reaction MoH2(EtCp)2(g) + 4 chd(g) → Mo(s) + 4 C6H6(g) + 7 C2H4(g), chd: 1,3-cyclohexadiene by CCSD(T) with measured sublimation enthalpies => reaction enthalpy at 298 K 1.23 eV